cubic molybdenum (Mo) (space group #229), tensile loading in the [100] direction, uniaxial stress state | r2SCAN | lateral strain ε_lat parallel to [010] at 1% axial extension: -0.2 % | lateral strain ε_lat parallel to [010] at 2.5% axial extension: -0.6 % | lateral strain ε_lat parallel to [010] at 5% axial extension: -1.2 % | lateral strain ε_lat parallel to [010] at 7.5% axial extension: -1.8 % | lateral strain ε_lat parallel to [010] at 10% axial extension: -2.4 % | lateral strain ε_lat parallel to [010] at 12.5% axial extension: -3.2 %
a free-standing (011) film of 8 cation layers cut from polar orthorhombic (Pca21) Hf0.5Zr0.5O2, polar axis c, Hf and Zr in alternate planes, with 1 × (O replaced by N on the positive face and H⁺ added on the negative face) per 37 Å² cell | HSE06 on r2SCAN+rVV10 geometries (remark: not checked against measurements; sensitive to the arrangement of H; the k-mesh can miss a band edge) | bulk-based EA of the positively polarized surface: 1.39 eV | EA (bulk band edge, negative polar face): 1.06 eV
InGaZnO4 (space group P2/m), S on O's site, with its cations ordered, on the O site with 1 Ga + 3 In neighbours at a mean 2.15 Å, net spin 1 μB at charge +5 and 0 μB at charge +4, in a metastable form at charge +4 | HSE06 (remark: it has rearranged away from the named sites; one charge is never the lowest (negative U); an unsure charge correction; such barriers missed their lab check, and real ones can be far lower) | E_b (Marcus), electron capture, q = +5: 0.35 eV | classical barrier for hole capture at charge state +4 (configuration-coordinate diagram): 0.21 eV | Marcus activation energy for hole capture by the defect in charge state +4: 0.22 eV
RhO(acac)(a) → RhO(a) + acac(a) on rhodium(111), acac: acetylacetonate | harmonic transition-state theory on optB88-vdW//rev-vdW-DF2 (remark: the same calculation in rev-vdW-DF2 missed its lab check on barriers; DFT didn't follow the whole path) | log10 k_fwd (s⁻¹) at 200 °C: -0.6 | log10 k_fwd (s⁻¹) at 300 °C: 1.9 | log10 k_fwd (s⁻¹) at 400 °C: 3.6 | common logarithm of the rate constant of the back reaction in s⁻¹ per site, at 300 °C and unit coverages: 9.2
β-Ga2O3 (space group C2/m), N on O's site next to interstitial H, charge +1, spin 1/2, on the O site with 3 Ga at a mean 1.87 Å, about C1 symmetry, nucleus: Ga with 3 O at 1.80 to 1.94 Å and 1 N at 1.87 Å, 1.87 Å from the atom with the most spin | HSE06 (remark: this charge is never the stable one) | e²qQ/h for ⁶⁹Ga: 43.3 MHz | EFG asymmetry parameter η: 0.28 | spin-up minus spin-down electron count in the atom's Voronoi cell: -0.001 electrons | site-projected net spin of s character (PAW sphere): -0.008 electrons | N_p↑ − N_p↓ in the atom's PAW sphere: -0.010 electrons | d contribution to the site's PAW-sphere spin magnetisation: 0.010 electrons
In2O3 (Ia-3) with Cl on 2.08% of the O sites (9.5×10²⁰ cm⁻³), periodic array of neutral dopants, at the undoped r2SCAN lattice, no spin-orbit coupling | r2SCAN (remark: not checked against measurements) | number of delocalised electrons contributed per dopant: 1
tetragonal (P42/nmc) HfO2:Mg with Mg at a cation-site fraction of 6.25% and compensating V_O at an O-site fraction of 3.12%, in-plane lattice fixed to the polar phase's (111) plane at +2% biaxial strain, most stable orientation of this phase, one Hf30Mg2O62 special quasirandom structure | r2SCAN+rVV10 (remark: the tetragonal cell is distorted, and is tetragonal only on average) | mean Mg charge state from Bader partitioning, positive for electron loss: 1.77 e | mean Hf charge state from Bader partitioning, positive for electron loss: 2.73 e | mean O charge state from Bader partitioning, positive for electron loss: -1.38 e
fluorine interstitial (F_i) in a-In-Ga-Zn-O with In:Ga:Zn = 1:4:1, site where it relaxes to a fluoride ion in the -1 charge state, F coordinated to Ga (2.06 Å) and In (2.14 Å), Fermi level at the CBM, relative to ½F2 | HSE06 (remark: a learned potential made the glass; not checked against measurements; one site in one model) | E_f (q = -1): -3.32 eV
an isolated pair of neutral Be and Lu atoms, lowest electronic state found, relative to the separate atoms | scalar-relativistic PBE0 (remark: not checked against measurements) | energy relative to the separated atoms at R = 1.6 Å: 4.523 eV | energy relative to the separated atoms at R = 1.8 Å: 2.095 eV | energy relative to the separated atoms at R = 2 Å: 0.583 eV | energy relative to the separated atoms at R = 2.2 Å: -0.124 eV | energy relative to the separated atoms at R = 2.4 Å: -0.510 eV
clean Ge(001)-(2×1) apart from the reaction site, reaction SiH2* → Si* + H2(g) (elimination from an adsorbed fragment; the group's H leaves with one of its own H atoms) bridging neighbouring atoms of two dimers in one row (Ge and Ge), surface cell area 2.56 nm² | RPBE//r2SCAN+rVV10 (remark: not checked against measurements) | reaction energy to the separated products: 0.88 eV | reaction energy with products still adsorbed: 0.91 eV | desorption energy of the volatile product: -0.04 eV
the gas-phase dissociative ionization e⁻ + AlH3(PMe3) → AlH2(PMe3)⁺ + H + 2 e⁻ | B2GP-PLYP-D3(BJ)//ωB97X-D3(BJ) (remark: not checked against measurements) | thermodynamic energy threshold E_thr at 0 K: 8.71 eV
NiAl(110) (clean surface), O atom (bonded to H and C) of intact adsorbed EtCOOH, adsorbed at a surface density of 1.08 × 10¹⁴ per cm² | r2SCAN on r2SCAN+rVV10 geometries | net Bader charge of the oxygen atom in the ground state: -1.24 e | Bader charge of O with the core hole (hole charge included): -0.79 e | core-hole-induced increase in the adsorbate's Bader electron count (overestimates CT): 0.70